First-principles data

1. Hf4Zr2CN5 [C2/m], O substituting for N (site 2 of 3), 1 in 15: HSE06 substitutional energy -1.21 eV
2. K2NiF4-type calcium orthosilicate [I4/mmm, No. 139], point defect Pt_{Ca}, 1 out of 10: PBEsol substitutional energy 8.93 eV
3. HfZrCS [P-3m1, No. 164], point defect Br_{S}, 1 out of 8: PBEsol substitutional energy 2.16 eV
4. Pt2B [P63/mmc, No. 194], point defect Mg_{Pt}, 1 out of 16: LAK (remark: doubtful: it includes the strain energy of another functional's geometry) substitutional energy -1.59 eV
5. Sr5Ga2Al3Sn [P-6m2, No. 187], point defect Pb_{Ga}, 1 out of 6: r2SCAN+SOC substitutional energy -0.06 eV
6. Au2Sn3 [R-3c, No. 167], point defect Cd_{Au}, 1 out of 12: r2SCAN substitutional energy 0.75 eV
7. LaRh2P2 [Cmme, No. 67], point defect Y_{La}, 1 out of 6: r2SCAN substitutional energy 0.24 eV
8. Cr3Si-type V3Ge, point defect In_{V}, 1 out of 24: HSE06 substitutional energy 1.28 eV
9. MgCd4S2Se3 [Cm], Li substituting for Cd (site 2 of 4), 1 in 12: optB88-vdW (remark: doubtful: it includes the strain energy of another functional's geometry) substitutional energy -0.13 eV
10. SrPb3S4 [Cmmm, No. 65], point defect Sb_{S} (next to 5 Pb and 1 Sr), 1 out of 16: r2SCAN substitutional energy 2.69 eV
11. SrGaSi [I41md, No. 109], point defect Na_{Sr}, 1 out of 10: PET-OMat-S (machine-learned potential) substitutional energy 1.50 eV
12. AsS2 [P21], Co substituting for S (site 3 of 8), 1 in 16: OFR2 (remark: doubtful: it includes the strain energy of another functional's geometry) substitutional energy 1.38 eV
13. NaBa3Ta2O9 [P-3m1], S substituting for O (next to 2 Ta), 1 in 18: OFR2 (remark: doubtful: it includes the strain energy of another functional's geometry) substitutional energy 2.62 eV
14. monoclinic As2Se3 [P21/c], Cl substituting for Se (site 1 of 3), 1 in 24: rVV10 substitutional energy -0.02 eV
15. HgZnSTe [P2], As substituting for Te (next to 1 Hg and 3 Zn), 1 in 6: r2SCAN+D3(BJ) substitutional energy 1.12 eV
16. HfNb2C3 [P-3m1, No. 164], point defect Zr_{Nb}, 1 out of 8: HSE06 substitutional energy -0.66 eV
17. ilmenite-type lithium metaniobate, point defect Bi_{Nb}, 1 out of 8: PBEsol substitutional energy 7.30 eV
18. GaAlS3 [R32, No. 155], point defect P_{S} (site 1 of 2), 1 out of 24: PBEsol substitutional energy 2.27 eV
19. cubic perovskite strontium metasilicate, point defect Bi_{Si}, 1 out of 8: MACE-MPA-0 (machine-learned potential) substitutional energy 4.69 eV
20. BaPt2Zn2 [I4/mmm, No. 139], point defect K_{Ba}, 1 out of 5: r2SCAN substitutional energy 1.75 eV
21. Pd2B [Pnnm, No. 58], point defect Ti_{Pd}, 1 out of 16: PET-OMat-S (machine-learned potential) substitutional energy 0.39 eV
22. CdGePAs [Cc, No. 9], point defect Si_{P}, 1 out of 8: r2SCAN+D3(BJ)-ATM substitutional energy 1.53 eV
23. Mn5Si3-type Y5Si3, point defect Cd_{Si}, 1 out of 18: OFR2 (remark: doubtful: it includes the strain energy of another functional's geometry) substitutional energy 1.79 eV
24. NiCuAl2 [Fm-3m], Zn substituting for Cu, 1 in 8: HSE06 (remark: doubtful: it includes the strain energy of another functional's geometry) substitutional energy 0.97 eV
25. Sc7NiCl12 [R-3, No. 148], point defect Ca_{Sc} (next to 6 Cl), 1 out of 14: MACE-MPA-0 (machine-learned potential) substitutional energy -1.21 eV
26. RuCu3Al8 [Pm-3m, No. 221], point defect Pd_{Cu}, 1 out of 6: rev-vdW-DF2 (remark: doubtful: it includes the strain energy of another functional's geometry) substitutional energy -1.28 eV
27. CsBrF6 [R-3m], I substituting for Br, 1 in 4: PBEsol substitutional energy -3.29 eV
28. Cu2ZnSiSe2Te2 [C2, No. 5], point defect B_{Si}, 1 out of 4: r2SCAN+SOC (remark: doubtful: it includes the strain energy of another functional's geometry) substitutional energy 1.09 eV
29. Rh7Sn [Fm-3m, No. 225], point defect Pb_{Sn}, 1 out of 4: SevenNet-l3i5 (machine-learned potential) substitutional energy 1.58 eV
30. ordered Hf0.6Ti0.4N [I4/mmm, No. 139], point defect Pb_{Hf} (site 2 of 2), 1 out of 15: PET-OMat-S (machine-learned potential) substitutional energy 7.61 eV
31. MgLaYAl [F-43m, No. 216], point defect Ba_{La}, 1 out of 8: PBEsol substitutional energy 0.91 eV
32. Pb4SnS4Se [C2, No. 5], point defect Al_{Sn}, 1 out of 5: PET-OMAD-S (machine-learned potential) substitutional energy -0.68 eV